Sc3In2N5 (R-3m), under an applied pressure of 8 GPa / PBE / theoretical smallest direct gap 1.842 eV
Cd2SeTe (P3m1), (0001) in-plane biaxial strain of -3% / HSE06 / theoretical smallest direct gap 0.933 eV
zircon-type scandium orthophosphate, (001) in-plane biaxial strain of +2% / LAK / theoretical smallest direct gap 5.263 eV
CdZnPbO4 (Pmma) / r2SCAN / theoretical smallest direct gap 0.347 eV